Computed values

TM gives VS2 [R-3m] (remark: not the ground state; doubtful) a density of states within about 0.2 eV of the Fermi energy of 0.787 states/eV per atom and a mean Fermi velocity ⟨v_F⟩ of 2.812 10⁵ m/s.
optB88-vdW gives NbMo5PtCu [Pmm2, #25] a density of states within about 0.2 eV of the Fermi energy of 1.080 states/eV per atom.
DFT (r2SCAN) gives Ta2MoN3 [R32, #155] (+1% uniaxial strain along [0001]) a density of states within about 0.2 eV of the Fermi energy of 0.388 states/eV per atom, a total energy per atom referenced to zero strain of 2.210 meV per atom and a uniaxial stress σ (positive in tension) of 6.765 GPa.
HSEsol+SOC predicts that AuInSe4 [C2/m] has a density of states within about 0.2 eV of the Fermi energy of 0.127 states/eV per atom.
MS-PBEl gives Y2CuAu [Fm-3m, #225] a density of states within about 0.2 eV of the Fermi energy of 0.544 states/eV per atom and a mean Fermi velocity ⟨v_F⟩ of 4.791 10⁵ m/s.
PBEsol+SOC predicts that Ba2CrO4 [I4/mmm] has a density of states within about 0.2 eV of the Fermi energy of 0.441 states/eV per atom, a maximum atom-resolved spin moment of 1.842 μB and a largest magnitude of the atomic orbital moment μ_L of 0.035 μB.
OFR2 gives SrAlPt2Ga4 [Amm2, #38] a density of states within about 0.2 eV of the Fermi energy of 0.369 states/eV per atom.
TM gives hexagonal Sb2Te [P-3m1, #164] (-1.6% uniaxial strain along [1-100]) a density of states within about 0.2 eV of the Fermi energy of 0.082 states/eV per atom.
r2SCAN+rVV10+SOC predicts that ZrPt2S2Te4 [P3m1, #156] (+1.5% biaxial strain in the (0001) plane) has a density of states within about 0.2 eV of the Fermi energy of 0.430 states/eV per atom, a total energy per atom referenced to zero strain of 4.389 meV per atom and an average of the two in-plane principal stresses (tension taken as positive) of 1.899 GPa.
vdW-DF3-opt2 gives Y2ZrZn [P4mm] (on the lattice of Sc2ZrZn) a density of states within about 0.2 eV of the Fermi energy of 1.028 states/eV per atom and a mean Fermi velocity ⟨v_F⟩ of 2.778 10⁵ m/s.
DFT-LDA gives LaPtCu4 [F-43m, #216] a density of states within about 0.2 eV of the Fermi energy of 0.502 states/eV per atom.
DFT-LDA gives Ti2Ru3PtAl2 [P4/mmm, #123] a density of states within about 0.2 eV of the Fermi energy of 0.274 states/eV per atom.
DFT (PBEsol) predicts that Pb2HgSnTe4 [P4mm, #99] has a density of states within about 0.2 eV of the Fermi energy of 0.313 states/eV per atom.
WC predicts that NbRuB [P-62m, #189] has a density of states within about 0.2 eV of the Fermi energy of 0.630 states/eV per atom.
hybrid DFT (HSE06) gives Nb4TaMo [P-3m1, #164] a density of states within about 0.2 eV of the Fermi energy of 0.950 states/eV per atom.
r2SCAN+SOC predicts that SrAuSn [P4/nmm, #129] has a density of states within about 0.2 eV of the Fermi energy of 0.547 states/eV per atom.
hybrid DFT (HSE06) gives Ca2Rh3Cd [R-3m, #166] a density of states within about 0.2 eV of the Fermi energy of 0.397 states/eV per atom, a Voigt–Reuss–Hill shear modulus of 42.29 GPa, a Young's modulus (Voigt–Reuss–Hill average) of 111.9 GPa, an elastic stiffness constant C11 of 167.1 GPa, an elastic stiffness constant C12 of 79.08 GPa and an elastic stiffness constant C13 of 66.92 GPa.
DFT (r2SCAN) predicts that Ru7Al [Fm-3m] has a density of states within about 0.2 eV of the Fermi energy of 1.119 states/eV per atom.
r2SCAN+rVV10 gives Zr2SSe2Te [P3m1, #156] a density of states within about 0.2 eV of the Fermi energy of 0.193 states/eV per atom.
r2SCAN-L predicts that Ca2PtAu3 [R-3m, #166] has a density of states within about 0.2 eV of the Fermi energy of 0.471 states/eV per atom.
r2SCAN+rVV10 predicts that CuSn3O4 [Amm2, #38] has a density of states within about 0.2 eV of the Fermi energy of 0.234 states/eV per atom.
DFT (PBEsol) predicts that Ba4Cd [I4/m, #87] has a density of states within about 0.2 eV of the Fermi energy of 1.303 states/eV per atom.
WC predicts that HfTaSi2C4 [P3m1, #156] has a density of states within about 0.2 eV of the Fermi energy of 0.372 states/eV per atom.
PBEsol+U gives ZnCdO2 [P4/mmm, #123] (+2.4% uniaxial strain along [001]) a density of states within about 0.2 eV of the Fermi energy of 0.076 states/eV per atom, a total energy per atom referenced to zero strain of 2.749 meV per atom and a uniaxial stress σ (positive in tension) of 3.280 GPa.